DFT results

Formula, Space group, System, Functional, Remark, Result
amorphous Ga-Zn oxide (Ga:Zn = 1:5), -, "Zn atom (bonded to 4 O; 2.71 Å from the defect) (the higher in shift of 2 such) at an O vacancy (charge +2; the missing O was bonded to 1 Ga and 2 Zn; nearest metals Ga at 2.4 Å, Zn at 2.7 Å, Zn at 2.7 Å, Zn at 2.7 Å and Zn at 2.8 Å)", r²SCAN, "not checked against measurements; a learned potential made the glass; without the cell's charged background, about 0.2 eV higher per unit of positive charge; with the core hole its sign may differ", "initial-state Zn 1s core-level shift (CLS) from the mean Zn binding energy in the defect-free film 0.34 eV; Zn 1s binding energy shift without final-state effects, relative to the same atom in the absence of the defect 0.22 eV"
perovskite CaTiO3 with 4 Na for Ca and 4 Ta for Ti in 8 formula units, -, "one quasi-random cell, stress-free, space group P1", HSE06 on r2SCAN+rVV10 geometries, not checked against measurements, theoretical VBM–CBM gap 4.1 eV
hexagonal lanthanum(III) oxide, "P-3m1, no. 164", "Sc atom occupying a La lattice site, q = -1, S = 1/2, approximate Cs symmetry", DD-PBE0 on HSE06 geometries, the cell is far too small for this state, N↑ − N↓ summed over all La atoms 0.51 electrons; N↑ − N↓ summed over all O atoms 0.47 electrons; N↑ − N↓ summed over all Sc atoms 0.01 electrons
aqueous cleavage of the Hf-O bond of Hf(OH)3-OY(OH)2(H2O) (a cluster model of doped or mixed HfO2) by water, -, "hydrolysis in pure water, 3 additional explicit water molecules", PBE0-D3(BJ)/SMD//B3LYP-D4, "this method missed its lab check; the change with temperature is unreliable; the metal has fewer neighbors than in many solids, so may react far more easily than its film; the metal may hold too few waters; ωB97M-V's barriers on metals are below measured ones; forms with a further bridge, which can be much lower, were left out", log10 of the Eyring rate constant per bond (s⁻¹) in pure water at 80 °C 5.5; log10 of the Eyring rate constant per bond (s⁻¹) in pure water at 160 °C 7.0
the reactant complex of the gas-phase oxidative addition Ru(C6H6) + HBr → RuH(C6H6)Br, -, triplet, r2SCAN-D4//ωB97X-D3(BJ) (ωB97X-V for some structures), not checked against measurements, "H(298 K) − ΣH(free reactants, 298 K) -69.8 kJ mol⁻¹"
rearranged form of amorphous InGaZnO4 with OH, -, "recoil ejection of Ga from the surface, kick along the outward normal to the Ga atom, which has 4 Ga-O bonds to the surface and lies 1.74 Å below the highest atom, 1.16 nm² cell at 0 K", PBEsol on r2SCAN geometries, not checked against measurements; a learned potential made the glass, energy required to fully detach neutral Ga without re-optimisation of any atomic positions 11.95 eV
Al(C2H5)3F on aluminum-terminated D0₂₃-structured ZrAl3(110), -, -, rev-vdW-DF2, -, "d_min(C–Al), adsorbate C to surface Al 2.45 Å; d_min(F–Al), adsorbate F to surface Al 1.82 Å; longest Al-C bond length in the adsorbate 2.05 Å; largest C-C bond length inside the adsorbate 1.54 Å; internal Al-F bond length of the adsorbate 1.88 Å"
interstitial H near the interface of HfSiO4 on Si(001), -, "7.6 Å into the amorphous HfSiO4 from interface 2, the lower (001) face of Si against HfSiO4, bonded to 1 O at charge +1, bonded to 1 Si at charge -1, Fermi level at the VBM of Si, against H2 molecules", r²SCAN, one site in one model; not checked against measurements, formation energy of the defect with charge q = +1 0.63 eV; formation energy of the defect with charge q = -1 0.86 eV
reaction Ru(C6H6)(chd)* + O* → Ru(cyclo[CH2CHCHCHCHCH])(C6H6)* + OH* on Ru(10-15) precovered with 5.9 O per nm², -, "1.69 nm² cell, chd: 1,3-cyclohexadiene", RPBE//rev-vdW-DF2, "the layer rearranges into a higher form than its reference, and a lower one may exist; an adsorbate's ring lies on the surface, and has nearly left its metal; the barrier may be far too high, as the path may not begin at the reactant's lowest pose; the search may have missed a lower arrangement of the layer", activation energy relative to the separately adsorbed reactants 1.91 eV
amorphous oxide of Ga and Zn in the atomic ratio 1:2, -, "O atom (bonded to 1 Ga and 3 Zn at 1.90 to 2.19 Å), defect-free, melt-quenched sample 3", r2SCAN with semicore states, such values missed their lab check; a learned potential made the glass, electric quadrupole coupling constant C_Q of the O-17 nucleus 3.02 MHz
Mg at the (221)[1-10] Σ9 STGB of fcc Rh, -, "dopant on Rh site, 1.15 dopant atoms/nm²", r2SCAN + Landauer transport, this method missed its lab check on pure metals' clean boundaries; may not be converged, added area-specific resistance vs. the undoped boundary 0.060 fΩ m²; resistance–area product (RA) 0.464 fΩ m²; 1 − T̄ (T̄ = mean electron transmission probability) 51.1 %; Landauer conductance per unit area 1.103 ×10¹⁵ S/m²
MgO(100) (clean surface), -, "N atom (bonded to 2 C and Hf) of intact adsorbed Hf(NEtMe)4, 0.71 nm⁻² coverage", PBEsol ΔSCF on r2SCAN+rVV10 geometries, "its lab check passed, but had no case like this", binding energy Eb of the nitrogen 1s level with respect to the vacuum level of the surface without adsorbates (calibrated to one measured line) 401.94 eV
amorphous oxide of Ga and Zn in the atomic ratio 2:1, -, "Zn atom (bonded to 5 O; to 4 O without the defect; 2.46 Å from the defect) at an O vacancy (charge +2; the missing O was bonded to 2 Ga and 1 Zn; nearest metals Ga at 2.0 Å, Ga at 2.3 Å, Zn at 2.5 Å, Ga at 3.1 Å and Ga at 3.4 Å)", r²SCAN, "not checked against measurements; a learned potential made the glass; includes a lasting rearrangement of the glass; without the cell's charged background, about 0.2 eV higher per unit of positive charge; with the core hole its sign may differ", "initial-state Zn 1s core-level shift (CLS) from the mean Zn binding energy in the defect-free film 0.53 eV; Zn 1s binding energy shift without final-state effects, relative to the same atom in the absence of the defect 0.23 eV"
a-InGaZnO (In:Ga:Zn = 10:1:1), -, "O atom (bonded to 3 In; 3.23 Å from the defect) at an O vacancy with one H 2.3 Å away (charge -1; as H on metal; the missing O was bonded to 3 In; the metals nearest to the vacant site are In at 1.5 Å, In at 1.9 Å, In at 2.3 Å, In at 3.1 Å and In at 3.5 Å)", HSE06 on r2SCAN geometries, "such values missed their lab check; a learned potential made the glass; it may ionize in a larger cell; metals trap two of the electrons, and in HSE06 such forms are almost never as stable as charge +1", electric quadrupole coupling constant C_Q of the O-17 nucleus 4.66 MHz
amorphous In-Ga-Zn oxide (In:Ga:Zn = 1:4:1), -, "In atom (bonded to 5 O; to 6 O without the defect; 2.77 Å from the defect) at an O vacancy (charge +2; the missing O was bonded to 1 In, 1 Ga and 1 Zn; nearest metals Ga at 2.0 Å, Zn at 2.3 Å, In at 2.8 Å, Ga at 3.1 Å and Zn at 3.1 Å)", r²SCAN, "such values missed their lab check, which had only other elements; a learned potential made the glass; includes a lasting rearrangement of the glass", C_Q(¹¹⁵In) 147 MHz; electric field gradient asymmetry parameter 0.47
a-InGaZnO (In:Ga:Zn = 3:1:2), -, "H atom (of a hydroxyl; nearest O at 1.007 and 1.66 Å; its O has Ga at 1.92 Å (which has 4 O), Zn at 2.21 Å (3 O), In at 2.23 Å (6 O)) at interstitial H (charge -1; as a hydroxyl; nearest metals Ga at 2.3 Å, Zn at 2.6 Å, In at 2.7 Å, Ga at 2.8 Å and In at 2.8 Å)", LAK on r2SCAN geometries, "such values missed their lab check, which had only other elements; a learned potential made the glass; it may ionize in a larger cell; metals trap two of the electrons, and in HSE06 such forms are almost never as stable as charge +1", ²H quadrupolar coupling constant (C_Q) 0.176 MHz; electric field gradient asymmetry parameter 0.06
CH2(ads) on CO-precovered Mo(110) with a CO areal density of 12.5 × 10^14 cm⁻², -, periodic surface cell of 1.12 square nanometres, rev-vdW-DF2, -, net adsorbate charge (Bader partitioning of the electron density) -0.57 e; ΔWF on adsorption 0.22 eV; highest harmonic vibrational frequency of the adsorbate 2973 cm^-1
reaction Hf(N(CH3)2)2(NH2)(Cp)* → Hf(HN(CH3)2)(N(CH3)2)Cp(NH)* on Hf/N-terminated HfN(100), -, -, harmonic transition-state theory on optB88-vdW//rev-vdW-DF2, the same calculation in rev-vdW-DF2 missed its lab check on barriers; a much lower path may exist, lg(k_fwd/s⁻¹) at 200 °C -4.2; lg(k_fwd/s⁻¹) at 300 °C -1.1; lg(k_fwd/s⁻¹) at 400 °C 1.1; log10 of the reverse rate coefficient in s⁻¹ at 300 °C 5.9
bare m-HfO2(001) surface, -, "C atom (bonded to 3 F and C; C-F 1.33 to 1.36 Å, C-C 1.51 Å) of intact adsorbed hexafluoroacetylacetone (enol), 0.95 nm⁻² coverage", r2SCAN ΔSCF on r2SCAN+rVV10 geometries, "its lab check passed, but had no case like this; the surface is metastable, as it has a lower form; at best metastable, as a reacted form is lower; a bond of the surface opens", binding energy Eb of the carbon 1s level with respect to the vacuum level of the surface without adsorbates (calibrated to one measured line) 297.97 eV
"a-SiO2 (1 OH per 6 Si, Si36O75H6 supercell)", -, "reaction Si-O + H2S → Si-SH + H-O of one molecule with one Si-O bond, at a typical Si–O–Si linkage of 156°, breaking bond 1.61 Å, target Si bonded to 4 O, leaving O to 2 Si", transition-state theory on r2SCAN+rVV10, not checked against measurements; the glass is a bond-switching model; no tunnelling or back reaction, "decadic logarithm of the kinetic prefactor in s⁻¹ with the zero-point vibrational term at 25 °C 13.9; log10(k/s⁻¹) at 400 °C, with the molecule already next to the bond -5.4; log₁₀ of the pseudo-first-order rate constant per bond in s⁻¹, in equilibrium with gas at 1 bar and 400 °C -12.3; decadic logarithm of the kinetic prefactor in s⁻¹ with the zero-point vibrational term at 400 °C 13.1; log10(k/s⁻¹) at 900 °C, with the molecule already next to the bond 2.2; log₁₀ of the pseudo-first-order rate constant per bond in s⁻¹, in equilibrium with gas at 1 bar and 900 °C -4.8"
bare β-Si3N4(0001), -, "band of the C-H stretch of CH3 bonded to two Si (the 2nd highest in wavenumber of 3 such; one mode per cell) at the reacting site after the step SiMe3(NMe2) → SiMe3* + NMe2*, 1.5 nm² cell", r2SCAN+rVV10, not checked against measurements; the product may have lower forms, out-of-plane IR intensity per cell 6.9 km/mol
the reaction Ta(N(CH3)2)5(NH3)* → Ta(N(CH3)2)5* + NH3* on N-terminated ε-TaN(10-11), -, -, rev-vdW-DF2, this method missed its lab check, reaction barrier measured from the adsorbed reactant 0.19 eV
reaction NiO(iPr-dad)* → NiO* + iPr-dad* on Ni(111), -, "iPr-dad: 1,4-diisopropyl-1,4-diazabutadiene", optB88-vdW//rev-vdW-DF2, this method puts whole depositions too far uphill, ΔE of reaction with adsorbates at infinite separation 0.91 eV
cobalt monosilicide (CoSi), "P213, no. 198", "O atoms randomly occupying interstitial sites, 12.0 for every 100 sites of the host lattice, starting from ferromagnetic order, stationary atoms, mean over transport directions, conductivities of both spins summed", r2SCAN + Kubo-Greenwood on PBEsol geometries, "not checked against measurements; spin mixing could raise it; unreliable and perhaps mostly an artifact, as the method gives even the perfect crystal a sizable resistivity; the host has few or slow carriers, so it may be off severalfold; functionals differ widely on it; some moments ended antiparallel, which may not be the lowest order; a cell changed shape, which a film might not allow; not fully relaxed; this functional tends to overestimate metals' moments", ρ_res 522 μΩ cm; concentration-normalised residual resistivity of the defects 44 μΩ cm per % of sites
amorphous oxide of In and Ga in the atomic ratio 1:2, -, "O atom (bonded to 2 In and 1 Ga at 1.91 to 2.16 Å), defect-free, melt-quenched sample 5", r2SCAN with semicore states, such values missed their lab check; a learned potential made the glass, electric quadrupole coupling constant C_Q of the O-17 nucleus 5.90 MHz
silicon-I, -, "pair made of an interstitial vanadium atom and substitutional Au, net spin moment: 1 μB for charge +1, 2 μB for charge 0", DD-r2SCAN, "may be a broken-symmetry spin state; such barriers missed their lab check, and real ones can be far lower", hole capture barrier from Marcus theory (initial charge state 0) 0.24 eV
"hydroxylated α-Al2O3(0001), with 15.3 bridging OH per nm²", -, "reaction O-H* + TiF4 → O-TiF3* + HF (first ligand exchange), 1.37 nm² cell", r2SCAN+rVV10, this method missed its lab check on barriers, "intrinsic activation energy (adsorbed state to transition state) 0.38 eV; energy of the activated complex with the isolated reactants taken as zero -0.89 eV; reverse activation barrier Ea,r with respect to the adsorbed products 0.87 eV; overall barrier for reaction and desorption, taken as the largest uphill energy difference from any earlier to any later state 0.84 eV"
surface reaction AlH(CH3)2* → Al(CH3)2* + H* over Al-terminated RuAl(100) with a preadsorbed cyclopentadienyl density of 3.1 per nm², -, periodic surface cell of 1.61 square nanometres, harmonic transition-state theory on optB88-vdW//rev-vdW-DF2, the same calculation in rev-vdW-DF2 missed its lab check on clean surfaces' barriers; an adsorbed state may be short-lived, "lg(k_fwd/s⁻¹) at 200 °C 1.1; lg(k_fwd/s⁻¹) at 300 °C 3.0; lg(k_fwd/s⁻¹) at 400 °C 4.3; 300 °C reverse rate constant per site at unit coverages, log10(k/s⁻¹) 2.6"
Pca2_1 HfO2 (010) slab in vacuum (6 cation layers), -, "polar axis c, 2×1 cell, bare, doped with 2 Al for Hf and 1 O vacancy per 53 Å² cell, dopants in the second cation layer at the face with the higher vacuum level before doping", r2SCAN on r2SCAN+rVV10 geometries, not checked against measurements, "dissolution energy of α-Al₂O₃ in the host, with monoclinic HfO2 expelled 0.463 eV per Al; change in vacuum level difference upon doping (initially higher-E_vac face minus initially lower-E_vac face) -0.39 eV"
gaseous Ni(CH3CH(CH3)O)(tmeda)Cl, -, tmeda: tetramethylethylenediamine, ωB97X-D3(BJ), -, total dipole moment 6.50 D
"the aqueous cleavage of the Si-O bond of SiF-O at a corner of the cube Si8O12, whose other corners bear H (a cluster model of SiO2) by OH⁻", -, "3 further explicit waters, etchant at 1 mol/L, associative path", ωB97M-V/SMD//B3LYP-D4, this method missed its lab check, "largest free energy barrier at 25 °C measured from the reactants or any preceding minimum 54.2 kJ mol⁻¹; base-10 logarithm of the per-bond Eyring rate in s⁻¹ at 25 °C and an etchant concentration of 1 mol L⁻¹ 3.3; common logarithm of the per-bond second-order rate constant k2 in L mol⁻¹ s⁻¹ (Eyring theory, 25 °C, infinite dilution) 3.3"
amorphous oxide of In and Zn in the atomic ratio 2:1, -, "O atom (neighbours Zn at 2.09 Å (which has 5 O), In at 2.13 Å (5 O), In at 2.18 Å (6 O), In at 2.19 Å (6 O)), defect-free melt-quenched model 3, after rearrangement to a lower-energy configuration, 1 eV broadening, energies calibrated against the measured peak of ZnO", LAK with a full core hole on r2SCAN geometries, not checked against measurements; a learned potential made the glass, "oxygen K-edge photoabsorption cross section at peak 1 of 3 0.84 Mb; X-ray absorption cross-section σ at the 2nd of 3 O K-edge peaks 0.85 Mb; σ_peak (O K-edge XAS, peak 3 of 3) 0.68 Mb"